Simulation summary

Task: estimate the optB88-vdW//rev-vdW-DF2 result for the reaction CH3C(C)CH* → CH3CC* + CH* on Mo(110) (remark: the same calculation in rev-vdW-DF2 missed its lab check).
Answer: activation energy from the adsorbed reactant 0.50 eV

Task: estimate the optB88-vdW//rev-vdW-DF2 result for the reaction NO* → N* + O* on Si-terminated hexagonal MoSi2(10-11) (remark: the same calculation in rev-vdW-DF2 missed its lab check).
Answer: activation energy from the adsorbed reactant 0.06 eV

Task: estimate the optB88-vdW//rev-vdW-DF2 result for the loss of one H atom from adsorbed Ti(NH3)I to the N/Ti-terminated TiN(100) surface, leaving Ti(NH2)I* and H* (remark: the same calculation in rev-vdW-DF2 missed its lab check).
Answer: activation energy from the adsorbed reactant 0.47 eV

Task: estimate the RPBE//rev-vdW-DF2 result for the reaction Ru(cymene)(chd)* → Ru(cyclo[C(C(CH3)2)CHCHC(CH3)CHCH])(chd)* + H* on Ru(0001) precovered with 5.0 H per nm² (1.59 nm² cell, chd: 1,3-cyclohexadiene, cymene: p-cymene) (remark: the search may have missed a lower arrangement of the layer; the reactant is unbound in this method, so this means little).
Answer: activation energy from the adsorbed reactant 0.49 eV

Q: What does RPBE//rev-vdW-DF2 give for Al(CH3CH(CH2)CH3)3I* → Al(CH3CH(CH2)CH3)2I* + CH3CH(CH2)CH3* on the Al-terminated Al3Ti(110) surface?
A: The activation energy from the adsorbed reactant is 1.32 eV.

Q: What does r²SCAN+rVV10//rev-vdW-DF2 give for BHCl2(a) → BCl2(a) + H(a) on the W(110) facet (remark: the same calculation in rev-vdW-DF2 missed its lab check)?
A: The activation energy from the adsorbed reactant is 0.47 eV and the saddle-point energy with respect to the gaseous reactant is -2.32 eV.

Task: estimate the r²SCAN+rVV10//rev-vdW-DF2 result for SiH2N(C(CH3)(NCH3))(CH3)* → Me-amd* + SiH2* on Si-terminated RhSi(011) (MnP-type, b < a < c) (Me-amd: N,N'-dimethylacetamidinate) (remark: the same calculation in rev-vdW-DF2 missed its lab check).
Answer: activation energy from the adsorbed reactant 0.65 eV

Q: What does optB88-vdW//rev-vdW-DF2 give for Al(CH3)ClF(ads) → Al(CH3)Cl(ads) + F(ads) on Al-terminated Al3Ta(110) (remark: the same calculation in rev-vdW-DF2 missed its lab check; the top lies below the separated reactants or products)?
A: The activation energy from the adsorbed reactant is 0.61 eV and the saddle-point energy with respect to the gaseous reactant is -1.44 eV.

Q: What does optB88-vdW//rev-vdW-DF2 give for HN(CH3)2* → N(CH3)2* + H* on the Mo/N-terminated β-Mo2N(001) surface (remark: the same calculation in rev-vdW-DF2 missed its lab check)?
A: The activation energy from the adsorbed reactant is 1.08 eV and the saddle-point energy with respect to the gaseous reactant is -0.49 eV.

Q: What does RPBE//rev-vdW-DF2 give for the reaction SiF2CH3* → CH3* + SiF2* on Si-terminated tetragonal WSi2(112) (remark: only an estimate, as no saddle converged)?
A: The activation energy from the adsorbed reactant is 1.21 eV.

Q: What does r²SCAN+rVV10//rev-vdW-DF2 give for the reaction CH3CH(CH3)NC(CH3)N* → CH3C(CH3)NC(CH3)N* + H* on Cu(111) (remark: the same calculation in rev-vdW-DF2 missed its lab check)?
A: The activation energy from the adsorbed reactant is 1.02 eV.

Q: What does RPBE//rev-vdW-DF2 give for the reaction Cu(acac)* → Cu(CH3C(O)CHC(CH2)O)* + H* on Al-terminated θ-CuAl2(001) (acac: acetylacetonate) (remark: the surface itself rearranges)?
A: The activation energy from the adsorbed reactant is 1.29 eV.